DFT results

| compound | case | functional | remark | change in the top electron barrier on going from the stoichiometric to the off-stoichiometric interface [eV] |
|---|---|---|---|---|
| MFM capacitor at V = 0 (film: Pca21 Hf₀.₅Zr₀.₅O₂ (001), both electrodes: TiN (111) with Ti termination) | 8 cation planes thick, ordered alloy, rock-salt TiN strained to fit the film, abrupt single-domain model, polarization counted from cubic fluorite, with 1/2 H added for each outermost cation at its top interface, polarized away from the top interface | TASK on r2SCAN+rVV10 geometries | not checked against measurements; the film became distorted at an interface; the reference film became distorted at an interface | 0.05 |
| shorted metal-ferroelectric-metal structure of Pca2_1 Hf₀.₅Zr₀.₅O₂(001) with W(110) as top and bottom electrodes | 8 cation planes thick, ordered alloy, bcc W strained to fit the film, abrupt single-domain model, polarization counted from cubic fluorite, with Hf in place of all the outermost cations at its top interface, polarized toward the top interface | LDA on r2SCAN+rVV10 geometries | not checked against measurements | -0.05 |
| shorted metal-ferroelectric-metal structure of Pca2_1 Hf₀.₅Zr₀.₅O₂(001) with Mo(110) as top and bottom electrodes | 8 cation planes thick, ordered alloy, bcc Mo strained to fit the film, abrupt single-domain model, polarization counted from cubic fluorite, with 1 O added for each outermost cation at its top interface, polarized toward the top interface | RPBE on r2SCAN+rVV10 geometries | not checked against measurements | 0.06 |
| a shorted capacitor of polar (Pca21) Hf0.5Zr0.5O2 (001) between O-ended IrO2(100) electrodes | 8 cation planes thick, ordered alloy, rutile IrO2 strained to fit the film, abrupt single-domain model, polarization counted from cubic fluorite, with 1/2 O removed for each outermost cation at its top interface, polarized toward the top interface | PBEsol on r2SCAN+rVV10 geometries | not checked against measurements; an electrode reconstructed; the film became distorted at an interface; the reference film became distorted at an interface | -0.01 |
| a shorted capacitor of polar (Pca21) HfO2 (001) between Ti-ended TiN(111) electrodes | 8 cation planes thick, rock-salt TiN strained to fit the film, abrupt single-domain model, polarization counted from cubic fluorite, with 1 O removed for each outermost cation at its top interface, polarized away from the top interface | TASK on r2SCAN+rVV10 geometries | not checked against measurements | 0.25 |
| a shorted capacitor of polar (Pca21) HfO2 (001) between W(110) electrodes | 8 cation planes thick, bcc W strained to fit the film, abrupt single-domain model, polarization counted from cubic fluorite, with 1/2 O added for each outermost cation at its top interface, polarized away from the top interface | r2SCAN+rVV10 | not checked against measurements | 0.14 |